First-principles data

- second transition state in the aqueous cleavage of the Y-O bond of Y(OH)F(H2O)-OY(OH)2(H2O) (a cluster model of Y2O3) by H2O2 (keeping its O-O bond), 3 further explicit waters, etchant at 1 mol/L, a path on which the metal first binds the new group; at this point: Y-O breaks: B3LYP-D4/C-PCM length of the Y–O bond to the leaving group 3.257 angstrom, imaginary frequency (absolute value) 98 cm⁻¹
- second saddle point along the reaction path for Y–O bond rupture by H3PO4 in water-solvated Y(OH)F(H2O)-OY(OH)2(H2O) (cluster model for Y2O3), 3 further explicit waters, etchant at 1 mol/L, a path on which the metal first binds the new group; at this point: Y-O forms: B3LYP-D4/C-PCM length of the Y–O bond to the leaving group 2.260 angstrom, imaginary frequency (absolute value) 88 cm⁻¹, Y-O distance (forming bond) 2.880 angstrom, angle θ between the incipient bond and the bond to the leaving group (LG) 75 °
- TS1 for Y–O cleavage by H3PO4 in the Y2O3 cluster model YCl2(H2O)-OY(OH)2(H2O) in aqueous solution, 3 further explicit waters, etchant at 1 mol/L, a path on which the metal first binds the new group; at this point: Y-O forms: B3LYP-D4/C-PCM length of the Y–O bond to the leaving group 2.198 angstrom, imaginary frequency (absolute value) 76 cm⁻¹, Y-O distance (forming bond) 3.326 angstrom, angle θ between the incipient bond and the bond to the leaving group (LG) 68 °